Computed values

Ir2Co4AlGa5 (I4/mmm) by r²SCAN+rVV10 => electronic density of states near the Fermi level (within about 0.4 eV) 0.342 states/eV per atom, spin polarization near the Fermi level 23.56 %, max. atomic spin moment ms 0.678 μ_B
CaPdRuSi2 (F222) by hybrid DFT (HSE06) => electronic density of states near the Fermi level (within about 0.4 eV) 0.268 states/eV per atom, highest Γ-point phonon frequency of the simulation cell 411.1 cm⁻¹
Zr4V4Sn3Ge (I4mm) by DFT (PBEsol) => electronic density of states near the Fermi level (within about 0.4 eV) 0.589 states/eV per atom, highest Γ-point phonon frequency of the simulation cell 294.0 cm⁻¹, mixing energy relative to ZrVSn and ZrVGe in the P4/nmm structure 15.99 meV per atom
CaAgCuSi2 (F222) by BEEF-vdW => electronic density of states near the Fermi level (within about 0.4 eV) 0.313 states/eV per atom